DFT results

We ran r²SCAN on CaN6 (Fddd) and found that its lowest optical phonon at the zone centre (negative if imaginary) is 64.07 cm⁻¹, its mean electronic relative permittivity is 3.007 and its long-wavelength refractive index (mean over directions) is 1.734.
We ran GGA-PBEsol on Li2Mg2SbP (P4mm) (remark: doubtful) and found that its mean electronic relative permittivity is 9.293 and its long-wavelength refractive index (mean over directions) is 3.048.
When K2NiF4-type ZrBa2O4 (-4.5% biaxial strain in the (001) plane) is calculated with r²SCAN, the static dielectric constant is 30.
When AlGa2In2Sb5 (R3m) is calculated with BEEF-vdW, the volume is 33 Å³ per atom.
When CrTi4 (I4/m) (+3% biaxial strain in the (001) plane, other dimensions held) is calculated with CHGNet 0.3.0 (machine-learned potential) (remark: without LO-TO splitting), the highest zone-center phonon frequency is 184 cm⁻¹.
When Co4WMoTi6 (I4/mmm) is calculated with EAM (force field), the volume is 15 Å³ per atom.
We ran GGA-PBEsol on CuZnPb4O6 (C2/m) and found that its volume is 15 Å³ per atom.
We ran GGA-PBEsol on MgKN3O6 (R3) and found that its volume is 12 Å³ per atom.
When Sr2CdO3 (I4/mmm) is calculated with GGA-PBEsol, the elastic constant C33 is 190.3 GPa, the elastic constant C44 is 51.56 GPa, the Poisson's ratio (Hill average) is 0.265, the longitudinal speed of sound in a polycrystal is 5.380 km/s, the transverse speed of sound in a polycrystal is 3.042 km/s and the elastic Debye temperature is 403.9 K.
When W5Ta (Cmmm) (-1.2% uniaxial strain along [001]) is calculated with SevenNet-l3i5 (machine-learned potential), the lowest optical phonon at the zone centre (negative if imaginary) is 110.3 cm⁻¹.
We ran HSE06 on Pb2AuNi (P-3m1) (-3.6% biaxial strain in the (10-10) plane) (remark: without LO-TO splitting) and found that its highest zone-center phonon frequency is 241 cm⁻¹.
We ran r2SCAN+rVV10 on Zn3Be2S2Se3 (R3m) and found that its hole mass (harmonic mean over directions) is 0.388 m_e.
When ordered InP0.25As0.75 (Amm2) is calculated with PET-OMat-S (machine-learned potential), the mean lattice thermal conductivity at 300 K is 21.99 W/(m K) and the mean lattice thermal conductivity at 300 K with a single isotope of each element is 22.03 W/(m K).
When MgAuGaSe3 (Cm) is calculated with PET-MAD-S 1.6 (machine-learned potential), the volume is 25 Å³ per atom.
We ran mBEEF on AlY3 (Pm-3m) and found that its volume is 28 Å³ per atom.
We ran GGA-PBEsol on Cu2InAlSe3S (P1) and found that its lowest optical phonon at the zone centre (negative if imaginary) is 59.75 cm⁻¹.